DFT results

- Ge3Si2 [I41/amd], (001) surface, 7.0 Å layer with hydrogen surface passivation: DFT-PBEsol E_vac − E_VBM 5.0 eV